Within HSE06 on r2SCAN geometries, the γ-line for a rigid shift of 1/3[1-100] on the (0001) plane of GaN [P6<sub>3</sub>mc, no. 186] (glide set, 3% normal compression of the slip plane, enthalpy-type fault energy at the fixed normal stress this strain produces) (remark: not checked against measurements) is found to have an unstable stacking-fault energy, relaxed only along the normal of 2184 mJ/m² and a generalized stacking fault energy (GSFE) at the end of the slip path, relaxed only normal to the fault plane of 91.6 mJ/m².
The γ-line for a rigid shift of 1/2[1-11] on the (110) plane of CoAl [Pm-3m, no. 221] (normal strain of −3% across the plane (negative = compressive), σ<sub>⊥</sub> held at the resulting value and its work included) was studied in r2SCAN meta-GGA (remark: not checked against measurements), where its unstable stacking-fault energy, relaxed only along the normal equals 1922 mJ/m², its position of the unstable stacking fault as a fraction of the slip vector (normal relaxation only) equals 0.63, its maximum restoring stress, relaxation along the plane normal only equals 22.02 GPa and its generalized stacking fault energy (GSFE) at the end of the slip path, relaxed only normal to the fault plane equals 1726 mJ/m².
Slip by 1/6[11-2] on (111) in ZnSe [F-43m] (in the glide set, under 2% compressive biaxial strain in the plane) was studied in PBEsol on r2SCAN geometries (remark: not checked against measurements), where its unstable stacking-fault energy, relaxed only along the normal equals 811 mJ/m² and its generalized stacking fault energy (GSFE) at the end of the slip path, relaxed only normal to the fault plane equals 13.2 mJ/m².
Within PBEsol on r2SCAN geometries, the γ-line for a rigid shift of 1/2[1-10] on the (111) plane of ZnTe [F-43m, no. 216] (on the shuffle plane, slip plane stretched equibiaxially by 2%) (remark: not checked against measurements) is found to have an unstable SFE with both in-plane and out-of-plane relaxation of 657 mJ/m².